[GGA-PBEsol] a single Cu adatom on Cu(111) with a quarter monolayer of N (remark: the same calculation in r2SCAN+rVV10 missed its lab check on metal adatoms; the added element's arrangement is assumed): atomic adsorption energy with respect to the isolated atom (negative means binding) = -4.099 eV
[RPBE] isolated Co adatom on strained Ru(0001) (in-plane ε_xx = ε_yy = −3%) (remark: the same calculation in r2SCAN+rVV10 missed its lab check on metal adatoms): atomic adsorption energy with respect to the isolated atom (negative means binding) = -3.418 eV